Simulation summary

Formula & System & Functional & Remark & Segregation energy from a substitutional site in bulk Cu (negative if bound) (most stable site) [eV] \\
\hline
Zr-doped Σ3 (112)[1$\bar{1}$0] symmetric tilt grain boundary of fcc Cu & 1 solute atom per 0.63 nm² & GGA-PBEsol & the same calculation in r2SCAN missed its lab check & -0.65 \\